First-principles data

Task: estimate the DFT (PBE) result for AlGaIn2O6 (R3).
Answer: electron effective mass 0.21 electron masses